Compound, Space group, Case, Theory, Remark, Result
auric bromide, "P-1, no. 2", at 1.5 GPa, HSE06+D3, -, lowest optical phonon frequency at Γ (imaginary shown as negative) 40.19 cm-1
MgV2Rh3, "P4/mmm, no. 123", on the lattice of MgTi2Rh3, PBEsol, -, calculated energy gap 0.0 eV
SrCaAg2, "Amm2, no. 38", -, HSE06, doubtful: it includes the strain energy of another functional's geometry, formation energy per atom -0.3 eV atom⁻¹
Zn3WN4, "I-42m, no. 121", -, r2SCAN, -, lowest optical phonon frequency at Γ (imaginary shown as negative) 146.2 cm-1